With DFT (PBEsol), we obtain for Sc3Se2Te2 (C2/m) a lowest Γ-point phonon frequency excluding acoustic modes (imaginary reported as negative) of 72.03 cm⁻¹.

Calculations on F4LiRh (Cmmm) (+2.4% axial strain along [010] at fixed cross-section) with DFT (PBEsol) yield a lowest Γ-point phonon frequency excluding acoustic modes (imaginary reported as negative) of 62.44 cm⁻¹.